Computed values

Task: estimate the DFT-r2SCAN result for AuPt5Mg2 in Pbam, #55.
Answer: avg. Bader charge (Mg) 1.66 e, avg. Bader charge (Pt) -0.57 e and avg. Bader charge (Au) -0.47 e

Task: estimate the DFT-r2SCAN result for TiHf2Sr3O9 in P-3m1, #164.
Answer: incompressibility 179 GPa

Q: What does DFT-HSE06 give for CrRaP2O7 in P-1, #2?
A: The calculated lowest direct bandgap is 4.75 eV and the calculated band gap with SOC is 4.69 eV.

Task: estimate the r2SCAN+rVV10 result for C30H22Br8Cd2N4O12 in P-1, #2.
Answer: incompressibility 21 GPa

Task: estimate the DFT-r2SCAN result for SnSr2Ge2 in Cmmm, #65.
Answer: position of the reflectivity dip 580 nm and reflectivity at the dip wavelength 39 %

Q: What does DFT-r2SCAN give for AuPt4Y in F-43m, #216?
A: The formation energy per atom is -0.78 eV atom⁻¹.

Task: estimate the DFT-r2SCAN result for Ga2Au3Mg3 in C2/m, #12.
Answer: bandwidth of hyperbolic dispersion 0.00 eV and mean imaginary dielectric constant ε₂ due to interband transitions at wavelengths of 800 to 2500 nm 62

Task: estimate the DFT-HSE06 result for CsGeON in Pca2_1, #29.
Answer: calculated bandgap energy 4.19 eV